Simulation summary

Al10As8BiP (P-4, No. 81) | PBEsol0 | calculated energy band gap 2.46 eV
ThNI (P4/nmm) | TASK | calculated energy band gap 3.66 eV
L12 CrPt3 (Pm-3m, No. 221), (311) surface, 3.5 Å film | PBEsol+DMFT | calculated energy band gap 0.00 eV
BaMg2O14Si4Sr3 (Cm, No. 8) | vdW-DF-C09 | calculated energy band gap 4.55 eV
AlInSb2 (P-4m2, No. 115), (100) surface, 11.2 Å film | PBEsol+D3 | calculated energy band gap 0.56 eV
ScIn3AlN5 (Imm2), (100) surface, 5.1 Å film | HSE06 (remark: doubtful: the cell's symmetry or starting geometry may have kept it from a lower structure) | calculated energy band gap 0.39 eV
Mo3Ta4W2 (P-3m1, No. 164) | HSE06 | calculated energy band gap 0.00 eV
GeIn4SnTe8 (C2/m, No. 12), sheet, 1 layer | optB88-vdW (remark: doubtful: the cells may differ in a second way, such as a distortion that only some of them made, so their differences needn't come from the stated change) | calculated energy band gap 0.00 eV
Na2O3Ti, (001) film, about 8 Å thick | HSEsol | calculated energy band gap 4.86 eV
InS6Ti3 (R-3, No. 148) | r2SCAN | calculated energy band gap 0.00 eV
AgAu8Pd2 (C2/m, No. 12), (110) surface, 7.8 Å film | HSE06 | calculated energy band gap 0.00 eV
Al3InP4 (Cm, No. 8), (010) surface, 7.9 Å film | HISS | calculated energy band gap 2.93 eV
CdCl6CrTl (P312, No. 149), (11-20) surface, 9.7 Å film | HSE12 | calculated energy band gap 3.50 eV
AlCoGaHfIr2Ti2 (I212121, No. 24) | OFR2 | calculated energy band gap 0.00 eV
Au2Al (Cmc21) | HSE06 | calculated energy band gap 0.00 eV [measured: Au2Al (phase not stated): band gap 0 eV (metallic, no gap)]
Br2K3NaO (I4mm, No. 107) | HSE06@PBE | calculated energy band gap 2.58 eV
FeGeTa (P-62m, No. 189), (10-10) surface, 5.4 Å film | PBEsol | calculated energy band gap 0.00 eV
CaPb2Te3, (010) film, about 10 Å thick, with Zn for the outermost Ca | r2SCAN | calculated energy band gap 0.29 eV
KScO2 (P63/mmc), (11-20) surface, 6.4 Å film | r2SCAN | calculated energy band gap 3.17 eV
HfS6SnTi (R3, No. 146), sheet, 2 layers | r²SCAN+D3(BJ) (remark: doubtful: the cells may differ in a second way, such as a distortion that only some of them made, so their differences needn't come from the stated change) | calculated energy band gap 0.84 eV
Au3Sc3SnZn2 (Amm2, No. 38) | PBEsol | calculated energy band gap 0.00 eV
AgIn4La5 (P4/mmm, No. 123) | HSE06 | calculated energy band gap 0.00 eV
A15 iron (Pm-3n, No. 223) | HSE06 | calculated energy band gap 0.00 eV [measured: Fe (phase not stated): band gap 0 eV (a metal, no gap)]
YRhGa (Pnma), (010) surface, 6.4 Å film | HISS | calculated energy band gap 0.00 eV